- rhombohedral CsLi$_{2}$SbBr$_{6}$ (space group R$\bar{3}$): r2SCAN electron band mass 0.89 m_e
- Nb3CrC4 (space group Pm-3m), -1% biaxial strain in the (001) plane: r2SCAN (remark: without LO-TO splitting) highest Γ-point phonon frequency 637 cm⁻¹
- tetragonal Zn$_{2}$PtAg (space group P4/mmm): PET-MAD-S 1.6 (machine-learned potential) ΔH$_{f}$ -0.35 eV/atom
- BaSrTe2 (space group R3m): PBEsol θ$_{D}$ from elastic constants 180.8 K
- tetragonal vanadium digermanide (space group I4/mmm): LDA (remark: without LO-TO splitting) highest Γ-point phonon frequency 252 cm⁻¹
- hexagonal TaRhNi (space group P6$_{3}$/mmc): PBEsol elastic stiffness coefficient c$_{44}$ 66.15 GPa, Hill-averaged Poisson ratio 0.347, aggregate compressional wave velocity V$_{P}$ 5.258 km/s, aggregate shear-wave velocity V$_{S}$ 2.543 km/s, θ$_{D}$ from elastic constants 356.0 K
- rhombohedral KBiSSe (space group R3m): mTASK calculated min. direct gap 2.877 eV
- tetragonal ordered Zn$_{0.2}$Cd$_{0.8}$Se (space group I$\bar{4}$): r²SCAN+SOC volume per atom 27.5 Å3/atom
- orthorhombic Ga$_{4}$PNSb$_{2}$ (space group Amm2): SCAN+rVV10 ΔH$_{f}$ 0.00 eV/atom
- rhombohedral CdZn$_{3}$Ge$_{2}$O$_{8}$ (space group R$\bar{3}$m): HISS calculated min. direct gap 4.046 eV
- AgCaScF6 (space group P3): DD-RSH-CAM calculated min. direct gap 8.847 eV
- orthorhombic CaYC$_{4}$ (space group Cmmm), uniaxial strain ∥ [001]: +3%, transverse dimensions constant: r2SCAN (remark: without LO-TO splitting) highest Γ-point phonon frequency 1822 cm⁻¹